DFT results

| Compound | Case | Method | Remark | Shortest bond length O-Ga [Å] | Longest bond length O-Ga [Å] | Bond length O-Ti (to the adsorbate) [Å] |
|---|---|---|---|---|---|---|
| OH-terminated β-Ga<sub>2</sub>O<sub>3</sub>(010) with 5.8 terminal and 5.8 bridging hydroxyls per nm² | surface O atom (bonded to 2 Ga, and to Ti of the adsorbate; 1.8 Å below the adsorbate-free surface's top heavy atom) beside the adsorbed product of the step O-H* + Ti(OiPr)4 → O-Ti(OiPr)3* + iPrOH, surface concentration Γ = 0.73 nm⁻² | r2SCAN+rVV10 | the product may have lower forms | 1.83 | 1.93 | 1.93 |